PBEsol on HSE06 geometries run on wurtzite AlN, (Zn(Al) + v(Al)) complex, charge 0, spin 1, about Cs symmetry, nucleus: Al with 4 N at 1.87 to 1.88 Å, 5.11 Å from the atom with the most spin, mean of 2 alike (remark: the ground state is unsure; may be spin-contaminated; the isotropic part lacks core polarization) finished: isotropic ²⁷Al hyperfine coupling a = -12.2 MHz, axial ²⁷Al hyperfine coupling b (A∥ = a + 2b) = 0.53 MHz